Task: estimate the r2SCAN meta-GGA result for ordered CoGe0.4Si0.6 in P4/mmm (+2.25% biaxial strain in the (001) plane).
Answer: magnetic moment 0.4 μB per atom

Q: What does PBE0 give for ilmenite cobalt metatitanate (+3% biaxial strain in the (10-10) plane)?
A: The magnetic moment is 0.6 μB per atom.

Q: What does r2SCAN meta-GGA give for Rb2MnF6 in Fm-3m?
A: The magnetic moment is 0.3 μB per atom.

Q: What does DFT (PBEsol) give for PbAuNd in P63mc?
A: The magnetic moment is 1.1 μB per atom.

Q: What does r2SCAN meta-GGA give for nickel orthotitanate (Ni2TiO4) in Fd-3m?
A: The magnetic moment is 0.6 μB per atom.

Q: What does DFT (PBEsol) give for Co3Al5 in Im-3m?
A: The magnetic moment is 0.1 μB per atom.

Task: estimate the r2SCAN meta-GGA result for Cr3CuLuO8 in P3m1.
Answer: magnetic moment 0.5 μB per atom

Task: estimate the PBE+D3(BJ) result for VPtTe4 in P2/m (+2% biaxial strain in the (001) plane).
Answer: magnetic moment 0.3 μB per atom

Q: What does DFT (PBE) give for ThCr2Si2-type Co2PrSi2 (-0.8% biaxial strain in the (001) plane) (remark: doubtful)?
A: The magnetic moment is 0.4 μB per atom.

Task: estimate the DFT (PBE) result for Mn2Bi2O3Se2 in I4/mmm (+2% uniaxial strain along [100]) (remark: not the ground state).
Answer: magnetic moment 1.0 μB per atom

Task: estimate the DFT (PBE) result for HfTiV2O8 in Imm2 (+1.6% biaxial strain in the (001) plane, other dimensions held).
Answer: magnetic moment 0.2 μB per atom

Task: estimate the LDA (VWN) result for Mn2AuPd in Pmmm.
Answer: magnetic moment 0.0 μB per atom

Task: estimate the LDA (VWN) result for L12 FePd3.
Answer: magnetic moment 1.1 μB per atom
As measured, it has a saturation moment per atom of 1.1 μB (Cu3Au type, atomically ordered, low temperature).

Q: What does SCAN give for O'3-sodium nickelate?
A: The magnetic moment is 0.2 μB per atom.

Task: estimate the DFT (PBEsol) result for NiMnCoFe3 in P4mm (on the lattice of Fe3CoPdNi).
Answer: magnetic moment 2.0 μB per atom

Task: estimate the HSE06 hybrid DFT result for VGaTe4 in P2/m.
Answer: magnetic moment 0.0 μB per atom

Q: What does DFT (PBEsol) give for Co3RuSi4 in R3 (-1.5% uniaxial strain along [1-100])?
A: The magnetic moment is 0.1 μB per atom.

Task: estimate the DFT (PBEsol) result for MnLi2O2F in Cc (+1% biaxial strain in the (001) plane).
Answer: magnetic moment 0.7 μB per atom

Q: What does PBE+U give for ilmenite-type cobalt metastannate?
A: The magnetic moment is 0.0 μB per atom.

Q: What does DFT (PBEsol) give for VNb3Se4Te4 in P3m1?
A: The magnetic moment is 0.1 μB per atom.

Q: What does WC give for Mn2FeNi in P4/mmm?
A: The magnetic moment is 1.9 μB per atom.

Task: estimate the DFT (PBEsol) result for an ultrathin sheet of Fe2OTe (remark: doubtful: the cells may differ in a second way, such as a distortion that only some of them made, so their differences needn't come from the stated change).
Answer: magnetic moment 1.4 μB per atom

Task: estimate the r2SCAN meta-GGA result for ScMn3B4O12 in R32.
Answer: magnetic moment 0.6 μB per atom

Task: estimate the DFT-LDA result for NiCo3Ru in R3m.
Answer: magnetic moment 1.0 μB per atom